Experiment gives Bi2Ge2Te5 (P-3m1) a density of 7.28 g/cm³ (trigonal, 87 K, calculated from lattice parameters). Within HSE06+D3, Bi2Ge2Te5 (P-3m1) is found to have a computed least direct gap of 0.61 eV, a computed band gap with spin-orbit coupling of 0.09 eV, a density of 7.64 g/cm³ and an energy above competing phases of 10 meV/atom.